Simulation summary

Crystal	Case	Functional	Mean in-plane Young's modulus of the sheet [N/m]
ordered TiNCl₀.₅Br₀.₅	two-dimensional (2D) nanosheet	PET-OMat-S (machine-learned potential)	109.9
ordered In₀.₅Ga₀.₅S	two-dimensional (2D) nanosheet	DFT (PBE)	61.76
TiSSe	sheet	MACE-MPA-0 (machine-learned potential)	69.60
BSb	sheet	PET-OMat-S (machine-learned potential)	78.30
tin(IV) oxide	two-dimensional (2D) nanosheet	DFT (PBE)	116.5
diyttrium trisulfide	two-dimensional (2D) nanosheet	DFT (PBE)	77.84
molybdenum(IV) oxide	two-dimensional (2D) nanosheet	r2SCAN+SOC	219.5
PtSSe	two-dimensional (2D) nanosheet	GFN1-xTB (tight binding)	47.17
MgO₂Sn	two-dimensional (2D) nanosheet	DFT (PBE)	50.14
ordered Hg₀.₅Zn₀.₅I₂	two-dimensional (2D) nanosheet	DFT (PBEsol)	17.83
Sb2Te3	sheet	DFT-LDA	63.32
ordered W₀.₅Mo₀.₅Te₂	two-dimensional (2D) nanosheet	PET-OMAD-S (machine-learned potential)	87.37